Q: What does r2SCAN+U shifted to the HSE06 gap give for BaCrWO6 (space group No. 5)?
A: The calculated onset above band gap is 0.03 eV, the onset of direct absorption at 10 per μm is 2.76 eV, the direct absorption at 589 nm is 0.00 per μm and the efficiency of an ideal solar cell 0.5 μm thick by direct absorption is 7.3 %.

Task: estimate the r2SCAN shifted to the HSE06 gap result for KNaCd3O4 (space group No. 8).
Answer: calculated onset above band gap 0.03 eV, onset of direct absorption at 10 per μm 2.40 eV, direct absorption at 589 nm 6.4 per μm and efficiency of an ideal solar cell 0.5 μm thick by direct absorption 26.9 %

Task: estimate the r2SCAN+rVV10 shifted to the HSE06 gap result for Tl5PaS5 (space group C2/m).
Answer: calculated onset above band gap 0.38 eV, onset of direct absorption at 10 per μm 2.59 eV, direct absorption at 589 nm 0.00 per μm and efficiency of an ideal solar cell 0.5 μm thick by direct absorption 14.9 %

Q: What does r2SCAN shifted to the HSE06 gap give for NaAg3F4 (space group Pmmn)?
A: The calculated onset above band gap is 0.94 eV, the onset of direct absorption at 10 per μm is 3.87 eV, the direct absorption at 589 nm is 0.00 per μm and the efficiency of an ideal solar cell 0.5 μm thick by direct absorption is 4.2 %.